crystal  space group  system  functional  remark  result
surface reaction Ti(NH)Br₃(ads) → Ti(HBr)NBr₂(ads) on TiN(100) with N/Ti termination  -  -  harmonic transition-state theory on optB88-vdW//rev-vdW-DF2  the same calculation in rev-vdW-DF2 missed its lab check on barriers  log10 of the rate constant of the forward reaction in s⁻¹ at 200 °C -12.7; log10 of the rate constant of the forward reaction in s⁻¹ at 300 °C -7.9; log10 of the rate constant of the forward reaction in s⁻¹ at 400 °C -4.6
Pt2Al3  P-3m1  Al vacancy, site of multiplicity 2 and symmetry 3m.  PBEsol + dilute-defect thermodynamics  the same calculation in r2SCAN missed its lab check on diffusion in compounds  Arrhenius formation energy at 300 °C at exact stoichiometry 2.18 eV; E_f^eff (300 °C, 0.2 at.% excess Al) 2.86 eV; E_f^eff (300 °C, 0.2 at.% excess Pt) 1.38 eV
suspended 3-cation-layer-thick membrane cut parallel to the (110) plane of polar orthorhombic HfO₂ (Pmn2_1)  -  indexed on a 3.4 × 5.1 × 3.8 Å cell, bare  r2SCAN+rVV10  not checked against measurements  tensile surface stress along the 7.23 Å in-plane lattice vector (compression negative) 5.03 N/m; diagonal component of the surface stress tensor perpendicular to the 7.23 Å lattice vector (tension taken as positive) 4.32 N/m; magnitude of the surface shear stress along the 7.23 Å cell edge 0.68 N/m
hydroxyl-terminated α-Al₂O₃(0001) at a bridging OH coverage of 15.3 nm⁻²  -  Al atom (in C4H10Al; bonded to 2 C, and to 2 O of the surface) of the adsorbed product of the step O-H* + AlEt3 → O-AlEt2* + C2H6, coverage 0.73 per nm²  HSE06 ΔSCF on r2SCAN+rVV10 geometries  its lab check passed, but had no case like this; its calibration, in a metal, may not carry over; the product may have lower forms  Al 2p3/2 BE (vs. E_vac of the adsorbate-free surface, one-point calibration to experiment) 76.97 eV
Ta2Si  I4/mcm  -  PBEsol + Boltzmann transport  the same calculation in r2SCAN missed its lab check  phonon-limited electron mean free path at 295 K along the a axis, calculated as ρλ divided by the phonon-limited resistivity 4.34 nm; EMFP at 295 K, ∥ c (ρλ product / phonon-limited resistivity) 5.21 nm; a-axis electron mean free path at 295 K (current-weighted average) 4.93 nm; c-axis electron mean free path at 295 K (current-weighted average) 6.03 nm
W(110) (clean surface)  -  P atom (in HP; bonded to H, and to 4 W of the surface) of reacted PH3 (split into HP (on W) and 2 × H (on W)), coverage 0.88 per nm²  PBEsol ΔSCF on r2SCAN+rVV10 geometries  not checked against measurements; other products may be lower  P 2p3/2 chemical shift from phosphorus bonded to 3 H in the free PH₃ molecule, vacuum-referenced by adding the adsorbate-free surface's work function -2.78 eV
MgCp2 adsorbed on 4H-SiC(0001), with one OH on each top Si atom  -  coverage 1.02 per nm², intact  r2SCAN+rVV10  an idealized termination  net Bader charge of the adsorbate 0.01 e; change in vacuum level on adsorption -0.07 eV
CHCHO* → C₂H₂* + O* on Rh(111)  -  -  harmonic transition-state theory on RPBE//rev-vdW-DF2  -  log10 of the rate constant of the forward reaction in s⁻¹ at 200 °C -1.8; log10 of the rate constant of the forward reaction in s⁻¹ at 300 °C 0.7; log10 of the rate constant of the forward reaction in s⁻¹ at 400 °C 2.5; log10 kb (s⁻¹ per site, unit coverages) at 300 °C -0.6
CH₃N(CH₃)CH₂CHN(CH₃)CH₃* → CH₃N(CH₃)CH₂CH* + N(CH₃)₂* on Si-terminated CoSi₂(111)  -  -  r2SCAN+rVV10//rev-vdW-DF2  not checked against measurements  reaction energy at infinite separation of the adsorbed species -1.09 eV
the reaction Ir(cod)(Cp)* + O* → Ir(cyclo[CCH2CH2CHCHCH2CH2CH])(Cp)* + OH* on Ir(111)  -  cod: 1,5-cyclooctadiene  r2SCAN+rVV10//rev-vdW-DF2  the same calculation in rev-vdW-DF2 missed its lab check; a lower path, on which other bonds change too, may exist  E_act vs. separately adsorbed reactants 0.73 eV
gas-phase reaction TaBr5 + H2 → TaHBr4 + HBr  -  -  ωB97M(2)//PBE0-D3(BJ)  not checked against measurements  reaction enthalpy ΔHr at T = 298 K 108.6 kJ mol⁻¹
PtCl(CO)₂(g) dissociating to PtCl(CO)(g) and CO(g)  -  -  B2GP-PLYP-D3(BJ)//ωB97X-D3(BJ)  not checked against measurements  dissociation energy at 0 K 1.09 eV
gaseous Te(iPr)2⁺  -  doublet, cation of: diisopropyltellurium  ωB97X-D3(BJ)  -  Hirshfeld partial charge on tellurium 0.60 e; Hirshfeld charge on each isopropyl ligand 0.20 e; Hirshfeld spin density on Te 0.89; Hirshfeld spin population on each isopropyl ligand 0.05
bare Ru(0001)  -  reaction Ru(tmm)(CO)3 → C7H5O3Ru* + H* (by C-H scission; Ru(tmm)(CO)3 = tricarbonyl(trimethylenemethane)ruthenium) at a full inhibitor layer of HCOOH (bound by HCOOH → CHO2* + ½ H2; 7.6 per nm²), 1.57 nm² cell  r2SCAN+rVV10  not checked against measurements; a higher saddle may lie on the way; an unconfirmed saddle; the inhibitors move aside, over an unknown barrier  transition-state energy referenced to the reactants at infinite separation 2.55 eV; ETS − EIS, with the adsorbed state as initial state (IS) 3.16 eV; ΔETS, inhibited minus uninhibited surface, each at its best site 6.18 eV
dipolar dissociation (DD) channel e⁻ + NbOBr₂ → Br⁻ + [NbOBr]⁺ + e⁻ (gas phase)  -  -  B2GP-PLYP-D3(BJ)//ωB97X-D3(BJ)  not checked against measurements  minimum energy thermochemically required for the reaction at 0 K 8.74 eV
(2×1)-reconstructed Si(100) carrying one H on every dimer atom  -  etch step (*Si)2(*SiH)SiH + H2O(g) + H2O(g) → (*Si)2SiH(OH) + *SiH2 + H2O(g) (H2O breaking the Si-Si dimer bond, with a second H2O as the proton's relay), 1.18 nm² cell  r2SCAN+rVV10  -  equilibrium length of the newly formed Si-O bond in the optimized product structure 1.65 Å; equilibrium length of the newly formed Si-H bond in the optimized product structure 1.48 Å
BPSG with an atomic ratio B:P:Si = 3:2:14 (modeled as Si₂₈B₆P₄O₇₅)  -  reaction P=O + HF → P(F)-OH of one molecule with one P=O bond, mean over 3 typical bonds  rev-vdW-DF2 on r2SCAN+rVV10 geometries  the same calculation in r2SCAN+rVV10 missed its lab check on reaction energies; the glass is a bond-switching model  overall reaction energy from the free gas molecule and guest-free glass to the product (negative if downhill) -0.16 eV
In-Ga-O in the amorphous phase (In:Ga at. ratio 1:1)  -  O atom (bonded to 2 In and 1 Ga at 1.85 to 2.19 Å), defect-free, quenched sample 2  r2SCAN with semicore states  such values missed their lab check; a learned potential made the glass  ¹⁷O quadrupolar coupling constant C_Q -5.21 MHz
Al₂O₃/Al₀.₂₅Ga₀.₇₅N(0001)  -  O atom (bonded to 3 Al at 1.85 to 1.90 Å; 2.4 Å from the defect's centre; 1.3 Å into the amorphous Al2O3 from the interface at the N face (000-1) of Al0.25Ga0.75N) at an O vacancy (charge +1; spin moment 1 μB; 3.2 Å into the amorphous Al2O3 from the interface at the N face (000-1) of Al0.25Ga0.75N) in a stack  HSE06 ΔSCF  atoms' shifts narrowly missed their lab check; one small model of the interface; the glass has partly ordered; the mean of any spin-split line  O 1s core-level shift (CLS) referenced to the same atom in the defect-free cell 0.58 eV
hydroxylated low-quartz SiO₂(0001) with 9.7 geminal Si-OH per nm²  -  etch step (*O)2SiF2 + HF(g) + H2O(g) → (*O)SiF3 + *OH + H2O(g) (HF breaking the Si-O back bond, with H2O as the proton's relay), 1.44 nm² cell  ωB97M-V//r2SCAN+rVV10 with a CCSD(T) cluster correction  not checked against measurements; a better way to the gas may need less  product desorption energy 0.54 eV
Ir single atom + V_Se(top) in free-standing 1H-WSe₂ monolayer  -  -  HSE06+rVV10 on r2SCAN+rVV10 geometries  the same calculation in r2SCAN+rVV10 missed its lab check  maximum binding energy over all sites, relative to the free atom (positive = bound) 5.80 eV; saddle-point energy for passing through, measured from the free-atom limit -2.20 eV; most favorable site energy, adatom on the perfect sheet as reference -3.30 eV; transition-state energy for passing through the sheet, relative to an adatom on the pristine sheet 0.31 eV
Si dangling bond (backed by three C) with N in place of the Si near the interface of Al2O3 on 4H-SiC(0001)  -  0.9 Å into the 4H-SiC from interface 1, the Si face, (0001), of 4H-SiC against Al2O3  HISS  one site in one model; the same calculation in HSE06 missed its lab check  ε(+1/0) − E_VBM, 4H-SiC 1.06 eV; ε(0/-2) − E_VBM, 4H-SiC 3.46 eV
beta-Si₃N₄  -  tantalum interstitial, charge 0, spin 1/2, about S6 symmetry, nucleus: Ta with 6 N at 2.44 Å and 6 Si at 2.76 Å, part of the defect and with the most spin  DFT-HSE06  transition-metal guests' couplings missed their lab check; the orbital term is left out, and may be large; the isotropic part lacks core polarization; in a test radical the isotropic part was over 25% off the all-electron value  tantalum-181 axial hyperfine constant (A∥ − a)/2 -2.23 MHz
gaseous TiO(OH)2  -  name: dihydroxooxotitanium  ωB97M-V//ωB97X-D3(BJ)  -  Ti 3d contribution to the orbital occupied by the extra electron at the optimized anion geometry 68 %; Ti 4s contribution to the orbital occupied by the extra electron at the optimized anion geometry 26 %; RMS radius of the excess-electron orbital in the relaxed anion 1.5 Å